Mn4Fe2Pb3Ge3 [Pmmm, orthorhombic], superlattice with a 1 + 1 repeat by DFT (PBEsol) -> density of states within about 0.4 eV of the Fermi level 0.584 states/eV per atom, spin polarisation near the Fermi level -15.28 %, largest spin moment on one atom 2.124 μB
BaAg2ZnSi [Imm2, orthorhombic] by optB86b-vdW -> density of states within about 0.4 eV of the Fermi level 0.361 states/eV per atom
NbSeS [P-3m1, trigonal], superlattice with a 4 + 4 repeat by rev-vdW-DF2 -> density of states within about 0.4 eV of the Fermi level 0.535 states/eV per atom
3R-NbSe2 by rSCAN -> density of states within about 0.4 eV of the Fermi level 0.713 states/eV per atom